{"compound": "Ga-Zn-O in the amorphous phase (Ga:Zn at. ratio 1:5)", "system": "O atom (bonded to 5 Zn; 3.65 Å from the defect) at interstitial H (charge +1; as a hydroxyl; nearest metals Ga at 2.5 Å, Zn at 2.6 Å, Zn at 2.9 Å, Zn at 2.9 Å and Zn at 3.0 Å)", "method": "LAK on r2SCAN geometries", "remark": "such values missed their lab check; a learned potential made the glass", "¹⁷O QCC (C_Q) [MHz]": 2.16}
{"compound": "amorphous In-Ga oxide (In:Ga = 1:1)", "system": "O atom (bonded to 2 In and 2 Ga; 2.54 Å from the defect) at an O vacancy holding one H (charge +1; as H on metal; the missing O was bonded to 1 In and 2 Ga; nearest metals Ga at 1.9 Å, In at 2.2 Å, Ga at 2.4 Å, Ga at 2.9 Å and Ga at 3.5 Å)", "method": "r²SCAN", "remark": "such values missed their lab check; a learned potential made the glass", "¹⁷O QCC (C_Q) [MHz]": 2.89, "asymmetry parameter η of the electric field gradient tensor": 0.40}
{"compound": "In-Ga-O in the amorphous phase (In:Ga at. ratio 2:1)", "system": "O atom (bonded to 3 Ga at 1.83 to 1.93 Å), defect-free quenched configuration #3", "method": "HSE06 on r2SCAN geometries", "remark": "such values missed their lab check; a learned potential made the glass", "¹⁷O QCC (C_Q) [MHz]": 7.12}
{"compound": "amorphous Ga-Zn oxide (Ga:Zn = 5:1)", "system": "O atom (bonded to 2 Ga and 1 Zn; 2.76 Å from the defect) at an O vacancy with one H 2.4 Å away (charge -1; as H on metal; the missing O was bonded to 3 Ga; the metals nearest to the vacant site are Ga at 1.5 Å, Ga at 1.7 Å, Ga at 2.1 Å, Ga at 3.1 Å and Zn at 3.4 Å)", "method": "LAK on r2SCAN geometries", "remark": "such values missed their lab check; a learned potential made the glass; metals trap two of the electrons", "¹⁷O QCC (C_Q) [MHz]": 4.33}
{"compound": "amorphous In-Ga-Zn oxide (In:Ga:Zn = 1:4:1)", "system": "O atom (bonded to 3 Ga; 3.94 Å from the defect) at interstitial H (charge +1; as a hydroxyl; nearest metals Zn at 2.4 Å, Ga at 2.6 Å, In at 2.7 Å, Ga at 2.9 Å and Ga at 3.3 Å)", "method": "LAK on r2SCAN geometries", "remark": "such values missed their lab check; a learned potential made the glass", "¹⁷O QCC (C_Q) [MHz]": 4.48}
{"compound": "In-Ga-O in the amorphous phase (In:Ga at. ratio 3:1)", "system": "O atom (neighbours In at 2.11 Å (which has 5 O), In at 2.14 Å (5 O), In at 2.25 Å (5 O), In at 2.55 Å (5 O); 2.35 Å from the defect) at an O vacancy (charge +2; the missing O was bonded to 3 In; nearest metals In at 2.2 Å, In at 2.3 Å, In at 2.4 Å, Ga at 3.6 Å and Ga at 3.8 Å)", "method": "LAK on r2SCAN geometries", "remark": "such values missed their lab check; a learned potential made the glass; includes a lasting rearrangement of the glass", "¹⁷O QCC (C_Q) [MHz]": 3.96, "asymmetry parameter η of the electric field gradient tensor": 0.63}
{"compound": "a-In–Ga–Zn–O with cation ratio In:Ga:Zn = 2:1:2", "system": "O atom (bonded to 2 In and 1 Zn; 3.02 Å from the defect) at two interstitial H from a split H2 (charge 0; as one H on metal and a hydroxyl; the metals nearest to either H are Zn at 1.6 Å, In at 2.7 Å, In at 2.8 Å, Zn at 2.8 Å and In at 3.1 Å)", "method": "HSE06 on r2SCAN geometries", "remark": "such values missed their lab check; a learned potential made the glass; the sign means little, as η is near 1", "¹⁷O QCC (C_Q) [MHz]": -3.16}
{"compound": "a-In–Ga–Zn–O with cation ratio In:Ga:Zn = 1:3:2", "system": "O atom (bonded to 1 In and 2 Ga; 2.84 Å from the defect) at an O vacancy (charge 0; the missing O was bonded to 1 In and 2 Ga; nearest metals Ga at 1.6 Å, Ga at 1.8 Å, In at 2.5 Å, Ga at 3.0 Å and Zn at 3.2 Å)", "method": "HSE06 on r2SCAN geometries", "remark": "such values missed their lab check; a learned potential made the glass", "¹⁷O QCC (C_Q) [MHz]": 4.78}
{"compound": "In-Zn-O in the amorphous phase (In:Zn at. ratio 1:5)", "system": "O atom (bonded to 4 Zn at 1.92 to 2.03 Å) (the higher in coupling of 2 such), defect-free quenched configuration #3", "method": "r²SCAN", "remark": "such values missed their lab check; a learned potential made the glass; the sign means little, as η is near 1", "¹⁷O QCC (C_Q) [MHz]": -1.63, "asymmetry parameter η of the electric field gradient tensor": 0.93}
{"compound": "In-Ga-O in the amorphous phase (In:Ga at. ratio 1:2)", "system": "O atom (bonded to 4 In; 3.05 Å from the defect) at an O vacancy (charge +2; the missing O was bonded to 1 In and 3 Ga; nearest metals Ga at 1.8 Å, Ga at 2.3 Å, In at 2.8 Å, Ga at 3.2 Å and Ga at 3.5 Å)", "method": "r²SCAN", "remark": "such values missed their lab check; a learned potential made the glass", "¹⁷O QCC (C_Q) [MHz]": 4.12, "asymmetry parameter η of the electric field gradient tensor": 0.07}
{"compound": "a-In–Ga–Zn–O with cation ratio In:Ga:Zn = 2:1:3", "system": "O atom (bonded to 2 In and 2 Zn; 3.05 Å from the defect) at an O vacancy holding two H (charge 0; as two H on metals; the missing O was bonded to 1 Ga and 3 Zn; nearest metals Zn at 1.9 Å, Zn at 2.0 Å, Zn at 2.5 Å, Ga at 3.2 Å and Zn at 3.3 Å)", "method": "LAK on r2SCAN geometries", "remark": "such values missed their lab check; a learned potential made the glass", "¹⁷O QCC (C_Q) [MHz]": 2.67}
{"compound": "a-In–Ga–Zn–O with cation ratio In:Ga:Zn = 1:2:1", "system": "O atom (bonded to 2 Ga and 1 Zn; 3.52 Å from the defect) at an O vacancy (charge +2; the missing O was bonded to 1 In and 3 Ga; nearest metals In at 2.0 Å, Ga at 2.3 Å, Ga at 2.3 Å, Ga at 2.6 Å and Ga at 3.4 Å)", "method": "r²SCAN", "remark": "such values missed their lab check; a learned potential made the glass; includes a lasting rearrangement of the glass", "¹⁷O QCC (C_Q) [MHz]": 5.39, "asymmetry parameter η of the electric field gradient tensor": 0.68}
{"compound": "amorphous In-Ga-Zn oxide (In:Ga:Zn = 3:1:1)", "system": "O atom (bonded to 3 In and 1 Zn at 2.16 to 2.27 Å), defect-free, quenched sample 7", "method": "HSE06 on r2SCAN geometries", "remark": "such values missed their lab check; a learned potential made the glass", "¹⁷O QCC (C_Q) [MHz]": 2.29}
{"compound": "a-In–Ga–Zn–O with cation ratio In:Ga:Zn = 3:2:1", "system": "O atom (bonded to 3 In and 1 Zn; 2.95 Å from the defect) at an O vacancy holding one H (charge -1; as H on metal; the missing O was bonded to 2 In, 1 Ga and 1 Zn; nearest metals Ga at 1.6 Å, In at 2.1 Å, In at 2.2 Å, Zn at 2.9 Å and Zn at 3.0 Å)", "method": "r²SCAN", "remark": "such values missed their lab check; a learned potential made the glass; it may ionize in a larger cell; metals trap two of the electrons, and in HSE06 such forms are almost never as stable as charge +1", "¹⁷O QCC (C_Q) [MHz]": 2.62, "asymmetry parameter η of the electric field gradient tensor": 0.72}
{"compound": "a-InGaZnO4 cooled at a rate of 3 × 10¹² K/s", "system": "O atom (bonded to 1 Ga and 2 Zn at 1.90 to 1.96 Å), defect-free quenched configuration #6", "method": "HSE06 on r2SCAN geometries", "remark": "such values missed their lab check; a learned potential made the glass", "¹⁷O QCC (C_Q) [MHz]": 4.85}
{"compound": "amorphous In-Ga oxide (In:Ga = 1:5)", "system": "O atom (neighbours Ga at 1.75 Å (which has 4 O), Ga at 1.76 Å (4 O); 1.56 Å from the defect) at an O vacancy (charge +2; the missing O was bonded to 2 Ga; nearest metals Ga at 2.7 Å, Ga at 2.7 Å, Ga at 2.9 Å, Ga at 2.9 Å and Ga at 3.4 Å)", "method": "LAK on r2SCAN geometries", "remark": "such values missed their lab check; a learned potential made the glass; includes a lasting rearrangement of the glass", "¹⁷O QCC (C_Q) [MHz]": 4.61, "asymmetry parameter η of the electric field gradient tensor": 0.55}
{"compound": "In-Zn-O in the amorphous phase (In:Zn at. ratio 1:2)", "system": "O atom (bonded to 3 In and 1 Zn; to 3 In without the defect; 2.84 Å from the defect) at an O vacancy with one H 4.2 Å away (charge -1; as H on metal; the missing O was bonded to 2 In and 2 Zn; the metals nearest to the vacant site are In at 1.6 Å, Zn at 2.0 Å, Zn at 2.5 Å, In at 3.1 Å and Zn at 3.3 Å)", "method": "HSE06 on r2SCAN geometries", "remark": "such values missed their lab check; a learned potential made the glass; it may ionize in a larger cell; metals trap two of the electrons, and in HSE06 such forms are almost never as stable as charge +1", "¹⁷O QCC (C_Q) [MHz]": -2.53}
{"compound": "In-Zn-O in the amorphous phase (In:Zn at. ratio 2:1)", "system": "O atom (bonded to 3 In and 1 Zn; to 4 In without the defect; 3.03 Å from the defect) at an O vacancy (charge +2; the missing O was bonded to 4 In; nearest metals In at 2.4 Å, In at 2.4 Å, In at 2.7 Å, In at 2.9 Å and Zn at 3.6 Å)", "method": "HSE06 on r2SCAN geometries", "remark": "such values missed their lab check; a learned potential made the glass", "¹⁷O QCC (C_Q) [MHz]": -2.98}
{"compound": "a-In–Ga–Zn–O with cation ratio In:Ga:Zn = 3:1:2", "system": "O atom (bonded to 2 In and 2 Zn; 2.87 Å from the defect) at an O vacancy holding one H (charge -1; as H on metal; the missing O was bonded to 3 In; nearest metals In at 1.9 Å, In at 2.2 Å, In at 2.2 Å, Zn at 3.5 Å and Zn at 3.5 Å)", "method": "HSE06 on r2SCAN geometries", "remark": "such values missed their lab check; a learned potential made the glass; it may ionize in a larger cell; metals trap two of the electrons, and in HSE06 such forms are almost never as stable as charge +1; includes a lasting rearrangement of the glass", "¹⁷O QCC (C_Q) [MHz]": 1.66}
{"compound": "Ga-Zn-O in the amorphous phase (Ga:Zn at. ratio 1:2)", "system": "O atom (bonded to 4 Zn at 1.93 to 2.04 Å), defect-free quenched configuration #5", "method": "HSE06 on r2SCAN geometries", "remark": "such values missed their lab check; a learned potential made the glass", "¹⁷O QCC (C_Q) [MHz]": 3.48}
{"compound": "Ga-Zn-O in the amorphous phase (Ga:Zn at. ratio 2:1)", "system": "O atom (bonded to 2 Ga and 1 Zn; 2.62 Å from the defect) at interstitial H (charge -1; as H on metal; nearest metals Zn at 1.7 Å, Ga at 1.7 Å, Ga at 3.2 Å, Ga at 3.3 Å and Ga at 3.4 Å)", "method": "HSE06 on r2SCAN geometries", "remark": "such values missed their lab check; a learned potential made the glass; usually not the lowest form at this charge; includes a lasting rearrangement of the glass", "¹⁷O QCC (C_Q) [MHz]": 5.70}
{"compound": "amorphous In-Ga-Zn oxide (In:Ga:Zn = 5:1:6)", "system": "O atom (bonded to 4 In; 2.94 Å from the defect) at an O vacancy (charge +2; the missing O was bonded to 2 In and 2 Zn; nearest metals Zn at 2.1 Å, In at 2.2 Å, In at 2.6 Å, Zn at 2.8 Å and Zn at 3.1 Å)", "method": "HSE06 on r2SCAN geometries", "remark": "such values missed their lab check; a learned potential made the glass", "¹⁷O QCC (C_Q) [MHz]": 4.87}
{"compound": "amorphous In-Ga-Zn oxide (In:Ga:Zn = 1:1:2)", "system": "O atom (bonded to 1 In, 1 Ga and 1 Zn; 2.72 Å from the defect) at an O vacancy holding one H (charge -1; as H on metal; the missing O was bonded to 1 Ga and 2 Zn; nearest metals Zn at 1.6 Å, Ga at 1.7 Å, Zn at 2.1 Å, Zn at 3.2 Å and Ga at 3.3 Å)", "method": "r²SCAN", "remark": "such values missed their lab check; a learned potential made the glass; it may ionize in a larger cell; metals trap two of the electrons, and in HSE06 such forms are almost never as stable as charge +1", "¹⁷O QCC (C_Q) [MHz]": 5.79, "asymmetry parameter η of the electric field gradient tensor": 0.74}
{"compound": "amorphous In-Ga-Zn oxide (In:Ga:Zn = 4:2:3)", "system": "O atom (bonded to 1 In and 2 Zn; to 1 In, 1 Ga and 2 Zn without the defect; 2.81 Å from the defect) at an O vacancy holding one H (charge -1; as H on metal; the missing O was bonded to 1 In, 1 Ga and 1 Zn; nearest metals Ga at 1.8 Å, Zn at 2.5 Å, In at 2.6 Å, Zn at 3.0 Å and In at 3.5 Å)", "method": "HSE06 on r2SCAN geometries", "remark": "such values missed their lab check; a learned potential made the glass; it may ionize in a larger cell; metals trap two of the electrons, and in HSE06 such forms are almost never as stable as charge +1", "¹⁷O QCC (C_Q) [MHz]": 4.03}